Q: What does r2SCAN meta-GGA give for Si→As substitution at the NiSi$_2$/Si(111) interface (type A) (1.95×10¹⁴ per cm²) (remark: an idealized interface; this method failed its lab check)?
A: The energy on the substitutional site in the interior of Si relative to the main interface site is 0.43 eV, the relative energy ΔE (Si site, Si atomic layer 6, main interface site = 0) is 0.37 eV, the energy at the substitutional site in the third Si atomic layer relative to the main interface site is 0.25 eV, the energy difference ΔE (substitutional site in the 2nd Si atomic plane minus main interfacial site) is 0.00 eV, the relative energy E$_{rel}$ on a lattice site in the 1st atomic plane of Si (main interface site taken as zero) is 0.00 eV and the ΔE vs. main interface site (Si site, NiSi$_2$ atomic layer 1) is 0.18 eV.

Q: What does HSE06 hybrid DFT give for Sc replacing Al or Ga at the interface of AlAs grown on GaAs(001) (1.56×10¹⁴ per cm²)?
A: The relative energy (Ga site in bulk-like GaAs vs. main interface site) is 0.11 eV, the energy for Ga-site substitution in the second GaAs atomic layer with respect to the main interfacial site is 0.05 eV, the ΔE vs. main interface site (Al site, AlAs atomic layer 1) is 0.00 eV and the relative energy (Al site in bulk-like AlAs vs. main interface site) is -0.04 eV.

Task: estimate the r2SCAN meta-GGA result for Si→C substitution at the NiSi$_2$/Si(111) interface (type A) (1.95×10¹⁴ per cm²) (remark: another sort of site lies lower; a lone dopant may differ; an idealized interface; this method failed its lab check).
Answer: energy on the substitutional site in the interior of Si relative to the main interface site 0.12 eV, relative energy ΔE (Si site, Si atomic layer 6, main interface site = 0) 0.11 eV, energy at the substitutional site in the third Si atomic layer relative to the main interface site 0.12 eV, energy difference ΔE (substitutional site in the 2nd Si atomic plane minus main interfacial site) 0.00 eV, relative energy E$_{rel}$ on a lattice site in the 1st atomic plane of Si (main interface site taken as zero) 0.08 eV and relative energy (Ni site in bulk-like NiSi$_2$ vs. main interface site) 1.64 eV

Q: What does HSE06 hybrid DFT give for La substituting for Ti at the TiSi(101)/Si(001) interface (1.69×10¹⁴ per cm²) (remark: another sort of site lies lower; an idealized interface; the same calculation in r2SCAN failed its lab check)?
A: The ΔE vs. main interface site (Si site, TiSi atomic layer 1) is -0.48 eV, the ΔE vs. main interface site (Ti site, TiSi atomic layer 1) is 0.00 eV and the relative energy (Ti site in bulk-like TiSi vs. main interface site) is 1.37 eV.

Q: What does r2SCAN meta-GGA give for S occupying the Si site at the SiO$_2$/Si(110) boundary, graded model (1.59×10¹⁴ per cm²) (remark: another sort of site lies lower; energies inside the oxide are probably several eV too high; a lone dopant may differ; an idealized interface; this method failed its lab check)?
A: The energy on the substitutional site in the interior of Si relative to the main interface site is 1.27 eV, the ΔE (main interface site → interstitial site in Si interior) is 1.15 eV, the energy change on moving the impurity from the main interface site to a lattice site in the fifth silicon atomic layer is 1.28 eV, the energy difference ΔE (substitutional site in the 2nd Si atomic plane minus main interfacial site) is 0.69 eV, the relative energy E$_{rel}$ on a lattice site in the 1st atomic plane of Si (main interface site taken as zero) is 0.00 eV and the interface Si-site substitution energy relative to the main interface site is 0.32 eV.

Q: What does r2SCAN meta-GGA give for Pt$_2$Si(001)/Si(001) interface with As substituted for Si (1.69×10¹⁴ per cm²) (remark: the contact is strongly strained; an idealized interface; this method failed its lab check)?
A: The energy on the substitutional site in the interior of Si relative to the main interface site is 0.23 eV, the energy at the substitutional site in the seventh Si atomic layer relative to the main interface site is 0.22 eV, the energy at the substitutional site in the third Si atomic layer relative to the main interface site is 0.11 eV, the energy difference ΔE (substitutional site in the 2nd Si atomic plane minus main interfacial site) is 0.10 eV, the interface Si-site substitution energy relative to the main interface site is 0.14 eV and the relative energy E$_{rel}$ on a lattice site in the 1st atomic plane of Si (main interface site taken as zero) is 0.00 eV.

Q: What does r2SCAN meta-GGA give for B in place of Al or Ga at the interface of Al0.5Ga0.5As on GaAs(001) (1.56×10¹⁴ per cm²)?
A: The relative energy (Ga site in bulk-like Al$_{0.5}$Ga$_{0.5}$As vs. main interface site) is 0.11 eV and the relative energy (Al site in bulk-like Al$_{0.5}$Ga$_{0.5}$As vs. main interface site) is 0.06 eV.

Task: estimate the r2SCAN meta-GGA result for Si(111)/TiSi(001) heterointerface with As atoms occupying Si sites (1.95×10¹⁴ per cm²) (remark: the contact is strongly strained; an idealized interface; this method failed its lab check).
Answer: energy on the substitutional site in the interior of Si relative to the main interface site 1.10 eV, relative energy ΔE (Si site, Si atomic layer 6, main interface site = 0) 1.06 eV, energy at the substitutional site in the third Si atomic layer relative to the main interface site 0.87 eV, energy difference ΔE (substitutional site in the 2nd Si atomic plane minus main interfacial site) 0.67 eV, relative energy E$_{rel}$ on a lattice site in the 1st atomic plane of Si (main interface site taken as zero) 0.49 eV and ΔE vs. main interface site (Si site, TiSi atomic layer 1) 0.00 eV

Task: estimate the HSE06 hybrid DFT result for substitutional Al on the In site at the TiN(001)/InP(001) interface (1.43×10¹⁴ per cm²) (remark: an idealized interface; the same calculation in r2SCAN failed its lab check on Si and Ge).
Answer: relative energy (In site in bulk-like InP vs. main interface site) 0.20 eV and energy to move the impurity from the main interface site to the In site in the fourth atomic layer of InP 0.00 eV

Q: What does r2SCAN meta-GGA give for substitutional Mn on the Al, Ga or In site at the In$_{0.5}$Al$_{0.5}$As/In$_{0.5}$Ga$_{0.5}$As(001) heterointerface (1.44×10¹⁴ per cm²)?
A: The ΔE vs. main interface site (Al site, In$_{0.5}$Al$_{0.5}$As atomic layer 1) is 0.05 eV, the relative energy (In site in bulk-like In$_{0.5}$Al$_{0.5}$As vs. main interface site) is 0.21 eV and the relative energy (Al site in bulk-like In$_{0.5}$Al$_{0.5}$As vs. main interface site) is 0.10 eV.

Q: What does HSE06 hybrid DFT give for interstitial copper at the interface of Si$_{0.5}$Ge$_{0.5}$ grown on (110)-oriented silicon (1.19×10¹⁴ per cm²) (remark: the alloy is an ordered stand-in)?
A: The ΔE (main interface site → interstitial site in Si interior) is -0.02 eV, the ΔE (interface interstitial minus main interface site) is 0.00 eV and the energy of the interstitial configuration in the interior of the Si$_{0.5}$Ge$_{0.5}$ layer, measured from the primary interface site is 0.14 eV.

Task: estimate the HSE06 hybrid DFT result for As segregated on the Si site at the C49-TiSi$_2$(131)/Si(111) contact interface (1.3×10¹⁴ per cm²) (remark: an idealized interface; the same calculation in r2SCAN failed its lab check).
Answer: energy on the substitutional site in the interior of Si relative to the main interface site 1.25 eV, energy at the substitutional site in the third Si atomic layer relative to the main interface site 0.57 eV, relative energy E$_{rel}$ on a lattice site in the 1st atomic plane of Si (main interface site taken as zero) 0.00 eV and relative energy of a dopant substituting for Si in bulk C49-TiSi$_2$ (main interface site = 0) 1.28 eV